{"formula": "tetragonal PtIn4", "sg": "No. 125", "case": "(101) slab, 4.3 Å film", "xc": "WC", "WF [eV]": 4.06}
{"formula": "hexagonal NbSe2", "sg": "No. 194", "case": "lutetium at the niobium position (site 2 of 2), 1 in 12", "xc": "rVV10", "density of states N(E) averaged over approximately E_F ± 0.4 eV [states/eV per atom]": 0.623}